First-principles data

r2SCAN+rVV10 gives an O atom (in C3H9O4Si; bonded to 2 O) of the adsorbed product of the step O-SiMe2(OMe)* + O3 → O-SiMe(OMe)(OOOMe)* (earlier: SiMe2(OMe)2 binds at O-H and loses OMe as MeOH) on α-cristobalite SiO2(101) surface with 4.9 single silanol groups per nm² (coverage 0.61 per nm²) (remark: the product may have lower forms) a shortest O–O bond of 1.43 Å, an O-O bond length (max) of 1.45 Å and a z − z(top heavy atom of the adsorbate-free surface) of 2.4 Å.

r2SCAN+rVV10 gives an O atom (bonded to 2 O) of intact adsorbed O3 on bare Cu(100) surface (coverage 0.99 per nm²) (remark: at best metastable, as a reacted form is lower) a shortest O–O bond of 1.43 Å, an O-O bond length (max) of 1.44 Å and a z − z(top heavy atom of the adsorbate-free surface) of 2.3 Å.